Simulation summary

Ti₄VIr₃ (space group I4/mmm, no. 139), (1 0 0) facet, 6.5 Å thin film; DFT (r2SCAN); mean NN distance: 2.601 Å; z_max − z_min of the slab's atomic positions: 4.637 Å; shortest interatomic distance: 2.519 Å
HoTl3 (space group Pm-3m), (111) surface, 10.8 Å film; DFT (PBEsol); mean NN distance: 3.247 Å; z_max − z_min of the slab's atomic positions: 8.386 Å; shortest interatomic distance: 3.222 Å
Mg₄Pt₂GaGe, (11-20)-oriented film, ca. 11 Å thick, in the ordered crystal's own setting, outermost Mg sites occupied by Cd; DFT (PBEsol); mean NN distance: 2.622 Å; distance between the outermost atomic planes: 9.334 Å; substituent–host nearest-neighbor distance in the film: 2.804 Å
ScZrS (space group P4/nmm, no. 129), (1 0 0) facet, 9.0 Å thin film; DFT (r2SCAN); mean NN distance: 2.541 Å; z_max − z_min of the slab's atomic positions: 7.497 Å; shortest interatomic distance: 2.463 Å
InGaTe2 (space group I4/mcm), (101) surface, 5.2 Å film; DFT (PBEsol); mean NN distance: 2.763 Å; z_max − z_min of the slab's atomic positions: 3.315 Å; shortest interatomic distance: 2.636 Å
Li2BrI (space group Cm), (010) surface, 10.8 Å film; hybrid DFT (HSE06); mean NN distance: 2.540 Å; z_max − z_min of the slab's atomic positions: 9.118 Å; shortest interatomic distance: 2.420 Å
IrRhCoNi (space group R3m, no. 160), (11-20) facet, 5.3 Å thin film; DFT (PBEsol); mean NN distance: 2.409 Å; z_max − z_min of the slab's atomic positions: 3.864 Å; shortest interatomic distance: 2.319 Å
BaY₃Ru, (001)-oriented film, ca. 13 Å thick, in the ordered crystal's own setting, outermost Ba sites occupied by Ca; DFT (PBEsol); mean NN distance: 2.881 Å; distance between the outermost atomic planes: 10.72 Å; substituent–host nearest-neighbor distance in the film: 3.674 Å
Ti3Sb (space group I4/mcm), (101) surface, 4.6 Å film; DFT (r2SCAN); mean NN distance: 2.665 Å; z_max − z_min of the slab's atomic positions: 3.229 Å; shortest interatomic distance: 2.550 Å
PrAlGe (space group I41md), (110) surface, 4.4 Å film; DFT (PBEsol); mean NN distance: 2.641 Å; z_max − z_min of the slab's atomic positions: 3.115 Å; shortest interatomic distance: 2.446 Å
Ba₄SrAu₅ (space group P4/mmm, no. 123), (1 1 0) facet, 8.3 Å thin film; DFT (r2SCAN); mean NN distance: 3.319 Å; z_max − z_min of the slab's atomic positions: 5.699 Å; shortest interatomic distance: 3.141 Å
Hf₃Zn₂In, (101)-oriented film, approximately 12 Å in thickness, {301}-oriented in the parent tetragonal frame, aluminum in place of the outermost zinc; DFT (PBEsol); mean NN distance: 2.835 Å; distance between the outermost atomic planes: 10.53 Å; substituent–host nearest-neighbor distance in the film: 2.755 Å
TaMo3CN (space group Imm2), (100) surface, 4.3 Å film; DFT (r2SCAN); mean NN distance: 2.113 Å; z_max − z_min of the slab's atomic positions: 2.894 Å; shortest interatomic distance: 2.072 Å
Ca₂ZrO₄ (space group Pbam, no. 55), (1 0 0) facet, 11.4 Å thin film; hybrid DFT (HSE06); mean NN distance: 2.136 Å; z_max − z_min of the slab's atomic positions: 10.77 Å; shortest interatomic distance: 1.947 Å
Y₄ScSb₅ (space group I4/m, no. 87), (1 0 0) facet, 4.8 Å thin film; DFT (r2SCAN); mean NN distance: 2.927 Å; z_max − z_min of the slab's atomic positions: 4.811 Å; shortest interatomic distance: 2.787 Å
NbMo₃ (space group R-3m, no. 166), (0001) facet, 4.6 Å thin film; DFT (r2SCAN); mean NN distance: 2.481 Å; z_max − z_min of the slab's atomic positions: 3.311 Å; shortest interatomic distance: 2.378 Å
SnPt₂S₂Se₄ (space group C2/m, no. 12), free-standing 2D crystal, thickness 1 layer; HSE06+D3; mean NN distance: 2.450 Å; distance between the outermost atomic planes: 2.915 Å; unit-cell edge length a: 3.669 Å; lattice parameter b: 18.97 Å
MgCd₂Hg₂Te₅ (space group R3m, no. 160), (11-20) facet, 6.9 Å thin film; hybrid DFT (HSE06); mean NN distance: 2.777 Å; z_max − z_min of the slab's atomic positions: 5.029 Å; shortest interatomic distance: 2.738 Å
NaSO₄ (space group P-1, no. 2), (0 0 1) facet, 11.5 Å thin film; hybrid DFT (HSE06); mean NN distance: 1.594 Å; z_max − z_min of the slab's atomic positions: 10.30 Å; shortest interatomic distance: 1.437 Å
TiTaO₄ (space group P2/c, no. 13), (0 0 1) facet, 10.0 Å thin film; DFT (r2SCAN); mean NN distance: 1.916 Å; z_max − z_min of the slab's atomic positions: 9.192 Å; shortest interatomic distance: 1.854 Å
UNi2Sn (space group Fm-3m), (110) surface, 6.8 Å film; DFT (PBEsol); mean NN distance: 2.626 Å; z_max − z_min of the slab's atomic positions: 4.632 Å; shortest interatomic distance: 2.515 Å
Ta₃W₂Ru (space group P4/mmm, no. 123), (1 0 1) facet, 12.1 Å thin film; DFT (r2SCAN); mean NN distance: 2.679 Å; z_max − z_min of the slab's atomic positions: 10.80 Å; shortest interatomic distance: 2.565 Å
Hf₅MoRu₄ (space group P4/mmm, no. 123), (1 0 1) facet, 6.3 Å thin film; DFT (r2SCAN); mean NN distance: 2.617 Å; z_max − z_min of the slab's atomic positions: 5.540 Å; shortest interatomic distance: 2.567 Å
Sc₅RhPd₄ (space group P4/mmm, no. 123), (1 0 1) facet, 12.8 Å thin film; DFT (r2SCAN); mean NN distance: 2.733 Å; z_max − z_min of the slab's atomic positions: 11.93 Å; shortest interatomic distance: 2.529 Å
Ru₂PtAl₃ (space group Cmmm, no. 65), (0 1 0) facet, 12.6 Å thin film; DFT (r2SCAN); mean NN distance: 2.562 Å; z_max − z_min of the slab's atomic positions: 10.60 Å; shortest interatomic distance: 2.522 Å
Ca₃Ag₂Zn (space group P4/mmm, no. 123), (1 0 1) facet, 6.9 Å thin film; DFT (r2SCAN); mean NN distance: 3.020 Å; z_max − z_min of the slab's atomic positions: 5.797 Å; shortest interatomic distance: 2.841 Å
ScCl (space group R-3m, no. 166), free-standing 2D crystal, 2-layer; r2SCAN+D3(BJ); mean NN distance: 2.569 Å; distance between the outermost atomic planes: 14.49 Å; avg. interlayer spacing: 8.770 Å
BaAgZn₂ (space group R3m, no. 160), (11-20) facet, 11.2 Å thin film; DFT (r2SCAN); mean NN distance: 2.792 Å; z_max − z_min of the slab's atomic positions: 9.543 Å; shortest interatomic distance: 2.558 Å
WMo₉ (space group P4/mmm, no. 123), (1 1 0) facet, 4.4 Å thin film; DFT (r2SCAN); mean NN distance: 2.559 Å; z_max − z_min of the slab's atomic positions: 2.072 Å; shortest interatomic distance: 2.553 Å
Hf₂TiGe₂ (space group P4/mbm, no. 127), (1 0 0) facet, 10.3 Å thin film; DFT (r2SCAN); mean NN distance: 2.655 Å; z_max − z_min of the slab's atomic positions: 8.990 Å; shortest interatomic distance: 2.583 Å
Ga₄N₂PAs (space group Cm, no. 8), (0 1 0) facet, 8.8 Å thin film; DFT (r2SCAN); mean NN distance: 2.030 Å; z_max − z_min of the slab's atomic positions: 8.316 Å; shortest interatomic distance: 1.852 Å
VGa3 (space group I4/mmm), (100) surface, 5.5 Å film; DFT (r2SCAN) (remark: doubtful: the cell may not be fully relaxed); mean NN distance: 2.663 Å; z_max − z_min of the slab's atomic positions: 3.955 Å; shortest interatomic distance: 2.555 Å